Task: estimate the transition-state theory on r2SCAN+rVV10 result for RuO4 adsorbed on a full inhibitor layer of butyltrihydroxysilane (bound by Si(nBu)(OH)3 → SiC4H11O3* + ½ H2; 5.1 per nm²), less one molecule per cell, on clean Ru(0001) (1.57 nm² periodic slab, gas held at 10 Pa) (remark: not checked against measurements; the adsorbed precursor is ionized, so this holds only at about one per cell; the reference layer relaxed to a lower form; with estimated vibrations).
Answer: log10 of the equilibrium fractional coverage of the molecular (non-dissociated) precursor state at 250 °C, ignoring its reactions -0.3

Task: estimate the transition-state theory on optB88-vdW//r2SCAN+rVV10 result for tetrakis(dimethylamido)hafnium adsorbed on a full inhibitor layer of butyltrihydroxysilane (bound by Si(nBu)(OH)3 → SiC4H11O3* + ½ H2; 5.4 per nm²), less one molecule per cell, on clean Cu(111) (1.48 nm² periodic slab, gas held at 10 Pa) (remark: not checked against measurements; the reference layer relaxed to a lower form; with estimated vibrations).
Answer: log10 of the equilibrium fractional coverage of the molecular (non-dissociated) precursor state at 250 °C, ignoring its reactions -8.3

Task: estimate the transition-state theory on r2SCAN+rVV10 result for MoF6 adsorbed on a full inhibitor layer of trimethoxy(propyl)silane (bound by Si(nPr)(OMe)3 → SiC5H13O2* + CH2O* + ½ H2; 2.0 per nm²) on clean Mo(110) (1.54 nm² periodic slab, gas held at 10 Pa) (remark: not checked against measurements; it binds more strongly between the inhibitors; the adsorbed precursor is ionized, so this holds only at about one per cell; with estimated vibrations).
Answer: log10 of the equilibrium fractional coverage of the molecular (non-dissociated) precursor state at 400 °C, ignoring its reactions 0.0

Q: What does transition-state theory on rev-vdW-DF2//r2SCAN+rVV10 give for MoO2Cl2 adsorbed on a full inhibitor layer of p-toluidine (bound by toluidine → C7H8N* + ½ H2; 5.6 per nm²), less one molecule per cell, on bare TiN(100) surface (1.78 nm² periodic slab, gas held at 10 Pa) (remark: not checked against measurements; it binds more strongly between the inhibitors; with estimated vibrations)?
A: The log10 of the equilibrium fractional coverage of the molecular (non-dissociated) precursor state at 400 °C, ignoring its reactions is -9.7.

Task: estimate the transition-state theory on ωB97M-V//r2SCAN+rVV10 result for HfCl4 adsorbed on (001)-oriented monoclinic HfO2 with an aminated surface of 3.8 NH2 bridges and 3.8 OH bridges per nm² (1.06 nm² periodic slab, gas held at 10 Pa) (remark: not checked against measurements; the slab has a lower form).
Answer: log10 of the equilibrium fractional coverage of the molecular (non-dissociated) precursor state at 250 °C, ignoring its reactions 0.0

Q: What does transition-state theory on r2SCAN+rVV10 give for dicarbonyl(cyclopentadienyl)cobalt adsorbed on a full inhibitor layer of acetylacetone (enol) (bound by Hacac → C5H7O2* + ½ H2; 2.7 per nm²) on clean Co(0001) (1.47 nm² periodic slab, gas held at 10 Pa) (remark: not checked against measurements; with estimated vibrations)?
A: The log10 of the equilibrium fractional coverage of the molecular (non-dissociated) precursor state at 250 °C, ignoring its reactions is -8.6.

Task: estimate the transition-state theory on optB88-vdW//r2SCAN+rVV10 result for HfCl4 adsorbed on a full inhibitor layer of butanethiol (bound by BuSH → C4H9S* + ½ H2; 6.1 per nm²) on clean W(110) (1.48 nm² periodic slab, gas held at 10 Pa) (remark: not checked against measurements; with estimated vibrations).
Answer: log10 of the equilibrium fractional coverage of the molecular (non-dissociated) precursor state at 250 °C, ignoring its reactions -9.3

Task: estimate the transition-state theory on optB88-vdW//r2SCAN+rVV10 result for bis(acetylacetonato)dicarbonylruthenium adsorbed on clean Pt(111) (1.67 nm² periodic slab, gas held at 10 Pa) (remark: not checked against measurements; its electronic state is in doubt; the adsorbed molecule has a nearly broken bond).
Answer: log10 of the equilibrium fractional coverage of the molecular (non-dissociated) precursor state at 250 °C, ignoring its reactions 0.0

Q: What does transition-state theory on rev-vdW-DF2//r2SCAN+rVV10 give for Mo(CO)6 adsorbed on a full inhibitor layer of octylphosphonic acid (bound by OctPO3H2 + OH* → PC8H18O3* + H2O; 4.1 per nm²), less one molecule per cell, on non-crystalline SiO2 with 4.1 surface OH groups per square nanometer (1.45 nm² periodic slab, gas held at 10 Pa) (remark: not checked against measurements; one patch of a glass that a learned potential made; the reference layer relaxed to a lower form; the slab has a lower form; with estimated vibrations)?
A: The log10 of the equilibrium fractional coverage of the molecular (non-dissociated) precursor state at 250 °C, ignoring its reactions is -9.2.

Q: What does transition-state theory on optB88-vdW//r2SCAN+rVV10 give for tricarbonyl(trimethylenemethane)ruthenium adsorbed on a full inhibitor layer of (dimethylamino)trimethylsilane (bound by SiMe3(NMe2) + H* → SiC3H9* + C2H7N; 3.4 per nm²) on Si(100)-(2×1), with one OH and one H on each dimer, and every OH on the same side of the row (1.18 nm² cell, gas at 10 Pa) (remark: not checked against measurements; with estimated vibrations)?
A: The log10 of the equilibrium fractional coverage of the molecular (non-dissociated) precursor state at 250 °C, ignoring its reactions is -9.2.

Task: estimate the transition-state theory on rev-vdW-DF2//r2SCAN+rVV10 result for WOCl4 adsorbed on a full inhibitor layer of aniline (bound by aniline + OH* → C6H6N* + H2O; 4.5 per nm²), less one molecule per cell, on non-crystalline Al2O3 with 7.2 surface OH groups per square nanometer (1.11 nm² periodic slab, gas held at 10 Pa) (remark: not checked against measurements; one patch of a glass that a learned potential made; the slab has a lower form; with estimated vibrations).
Answer: log10 of the equilibrium fractional coverage of the molecular (non-dissociated) precursor state at 400 °C, ignoring its reactions -9.5

Task: estimate the transition-state theory on ωB97M-V//r2SCAN+rVV10 result for H2 adsorbed on amorphous TiO2 with 4.1 OH per nm², carrying the product of O-H* + Ru(chd)(CO)3 → O-Ru(CO)3(chd·H)* (1.46 nm² periodic slab, gas held at 10 Pa) (remark: not checked against measurements; one patch of a glass that a learned potential made).
Answer: log10 of the equilibrium fractional coverage of the molecular (non-dissociated) precursor state at 250 °C, ignoring its reactions -8.2

Q: What does transition-state theory on ωB97M-V//r2SCAN+rVV10 give for tetrakis(dimethylamido)hafnium adsorbed on a full inhibitor layer of 1,2-ethanedithiol (bound by ethanedithiol + NH2* → C2H5S2* + NH3; 3.4 per nm²) on non-crystalline Si3N4 with 4.3 surface NH2 and 4.3 surface NH per square nanometer (1.16 nm² periodic slab, gas held at 10 Pa) (remark: not checked against measurements; one patch of a glass that a learned potential made; the reference layer relaxed to a lower form; the slab has a lower form; with estimated vibrations)?
A: The log10 of the equilibrium fractional coverage of the molecular (non-dissociated) precursor state at 250 °C, ignoring its reactions is -7.3.

Task: estimate the transition-state theory on optB88-vdW//r2SCAN+rVV10 result for bis(cyclopentadienyl)ruthenium adsorbed on amorphous MoO3 with 4.1 OH per nm² (a model of molybdenum's native oxide) (1.46 nm² cell, gas at 10 Pa) (remark: not checked against measurements; a structure isn't fully relaxed; an electron probably moves on adsorption; its electronic state is in doubt; one patch of a glass that a learned potential made; the adsorbed molecule is an ion).
Answer: log10 of the equilibrium fractional coverage of the molecular (non-dissociated) precursor state at 250 °C, ignoring its reactions -1.4

Task: estimate the transition-state theory on r2SCAN+rVV10 result for H2 adsorbed on Cu2O(100) with 5.6 bridging OH per nm² (a model of copper's native oxide), carrying the product of Ru(cymene)(chd) → C16H21Ru* + H* (by C-H scission, and then H2O leaves to the gas, taking the surface's OH with it) (1.43 nm² periodic slab, gas held at 10 Pa) (remark: not checked against measurements; the precursor's own reaction is doubtful).
Answer: log10 of the equilibrium fractional coverage of the molecular (non-dissociated) precursor state at 250 °C, ignoring its reactions -8.3

Q: What does transition-state theory on rev-vdW-DF2//r2SCAN+rVV10 give for MoF6 adsorbed on (0001) face of 4H-SiC with a single hydrogen atom on every outermost silicon (0.98 nm² periodic slab, gas held at 10 Pa) (remark: not checked against measurements; an electron probably moves on adsorption; on the hexagonally stacked one of this polytype's two terraces)?
A: The log10 of the equilibrium fractional coverage of the molecular (non-dissociated) precursor state at 250 °C, ignoring its reactions is -10.0.

Q: What does transition-state theory on optB88-vdW//r2SCAN+rVV10 give for bis(ethylbenzene)molybdenum adsorbed on bare C54-TiSi2(001) (1.57 nm² cell, gas at 10 Pa) (remark: not checked against measurements; a structure isn't fully relaxed; the adsorbed molecule has a nearly broken bond; the slab has a lower form)?
A: The log10 of the equilibrium fractional coverage of the molecular (non-dissociated) precursor state at 250 °C, ignoring its reactions is 0.0.

Q: What does transition-state theory on rev-vdW-DF2//r2SCAN+rVV10 give for HfCl4 adsorbed on a full inhibitor layer of aniline (bound by aniline → C6H6N* + ½ H2; 3.9 per nm²), less one molecule per cell, on pristine cubic TaN(100), distorted (1.54 nm² periodic slab, gas held at 10 Pa) (remark: not checked against measurements; its electronic state is in doubt; the ideal slab's distortion is peculiar to this cell; with estimated vibrations)?
A: The log10 of the equilibrium fractional coverage of the molecular (non-dissociated) precursor state at 250 °C, ignoring its reactions is 0.0.

Q: What does transition-state theory on optB88-vdW//r2SCAN+rVV10 give for bis(ethylcyclopentadienyl)ruthenium adsorbed on a full inhibitor layer of (dimethylamino)trimethylsilane (bound by SiMe3(NMe2) + H* → SiC3H9* + C2H7N; 3.3 per nm²) on Si0.5Ge0.5(100) surface in which each Si–Ge dimer has OH on Si and H on Ge, with the OH alternating between the two sides of the row (1.22 nm² periodic slab, gas held at 10 Pa) (remark: not checked against measurements; one random arrangement of the alloy; with estimated vibrations)?
A: The log10 of the equilibrium fractional coverage of the molecular (non-dissociated) precursor state at 250 °C, ignoring its reactions is -7.9.

Task: estimate the transition-state theory on HSE06-D3(BJ)//r2SCAN+rVV10 result for tetrakis(ethylmethylamido)hafnium adsorbed on hydroxylated wz-ZnO(0001) slab with a bridging OH surface density of 5.6 nm⁻² (1.08 nm² periodic slab, gas held at 10 Pa) (remark: not checked against measurements; includes a rearrangement of the surface; the polar slab has an unscreened field).
Answer: log10 of the equilibrium fractional coverage of the molecular (non-dissociated) precursor state at 250 °C, ignoring its reactions 0.0

Task: estimate the transition-state theory on r2SCAN+rVV10 result for SiCl4 adsorbed on 2×1-reconstructed Ge(100) with both atoms of each dimer terminated by one H apiece (1.28 nm² periodic slab, gas held at 10 Pa) (remark: not checked against measurements).
Answer: log10 of the equilibrium fractional coverage of the molecular (non-dissociated) precursor state at 250 °C, ignoring its reactions -9.2

Task: estimate the transition-state theory on rev-vdW-DF2//r2SCAN+rVV10 result for H2 adsorbed on a-Ta2O5 at 4.7 OH nm⁻² with surface-bound O-Ru(EtCp)* from the Ru(EtCp)(dmpd) + O-H* ligand-exchange step with Hdmpd elimination (1.27 nm² periodic slab, gas held at 10 Pa) (remark: not checked against measurements; a bond of the adsorbed molecule is much longer than in the gas; one patch of a glass that a learned potential made; the precursor's own reaction is doubtful; the slab has a lower form).
Answer: log10 of the equilibrium fractional coverage of the molecular (non-dissociated) precursor state at 250 °C, ignoring its reactions -7.5